r2SCAN predicts that lanthanum zirconium oxide (La4Zr3O12) [P1, triclinic] has a hole mass 19° off the c-axis of 4.7 m_e, a hole effective mass at 19° from the normal to the bc plane of 11 m_e and a hole mass mh at 5° off the b-axis of 18 m_e. r²SCAN+rVV10 gives NaCrGeS3 [P21/m, monoclinic] a mh* (∥ c) of 0.78 m_e, a b-axis hole effective mass of 1.1 m_e and a hole effective mass along a* of 3.3 m_e. r²SCAN+rVV10 predicts that Ba2PdPH [P21/m, monoclinic] has a b-axis hole effective mass of 0.16 m_e, a mh* (∥ c) of 1.0 m_e and a hole effective mass along a* of 3.6 m_e. r2SCAN gives BaYb2Mo4O16 [C2/c] a hole effective mass at 2° from the normal to the bc plane of 3.4 m_e, a hole mass 2° off the c-axis of 9.8 m_e and a b-axis hole effective mass of 28 m_e. r2SCAN predicts that Rb2VO2F3 [Pnma] has a b-axis hole effective mass of 2.3 m_e and an a-axis hole mass mh,a of 19 m_e. r2SCAN predicts that Ac3NpO6Cl3 [P63/m, hexagonal] has a m* of holes parallel to the (001) plane of 23 m_e and a mh* (∥ c) of 6.5 m_e. r2SCAN gives Ca6N2Se3 [R-3c, rhombohedral] a m* of holes parallel to the (001) plane of 2.2 m_e and a mh* (∥ c) of 0.39 m_e. r²SCAN+U+rVV10 gives V3O7 [Pmmn] an a-axis hole mass mh,a of 3.1 m_e. r2SCAN predicts that calcium thorium nitride (CaThN2) [I41/amd, tetragonal] has a m* of holes parallel to the (001) plane of 0.72 m_e and a mh* (∥ c) of 4.1 m_e. r²SCAN+U+rVV10 predicts that lithiophorite (LiMn3Al2O6(OH)6) has a b-axis hole effective mass of 13 m_e and an a-axis hole mass mh,a of 24 m_e. r2SCAN gives Ce2VO2Se2 [C2/m] a b-axis hole effective mass of 28 m_e. r²SCAN+rVV10 gives rubidium lead promethium chloride (RbPbPmCl6) [P-31c, trigonal] a m* of holes parallel to the (001) plane of 13 m_e and a mh* (∥ c) of 18 m_e.